Calculations on a near-interface As dangling bond back-bonded to three Ga atoms in HfO2/GaAs(110) (1.3 Å into the GaAs from interface 1, the upper (110) face of GaAs against HfO2, total charge 0, reaction: As• + HF → As-F + H) with r²SCAN (remark: one path at one site in one model; the released atom ends up bonded, not free; an end point may not be fully relaxed; may include a change elsewhere in the stack; more than one step, with one saddle converged; not checked against measurements) yield an energy of the transition state relative to the neutral passivated site alone and a free H atom of -0.19 eV.